Task: estimate the DFT (PBE) result for the (11-20) facet of Cu5Zn2 (R-3m) (3.9 Å slab).
Answer: mean distance to the nearest neighbour 2.499 Å, distance between the film's outermost nuclei 2.709 Å and shortest distance between two atoms 2.417 Å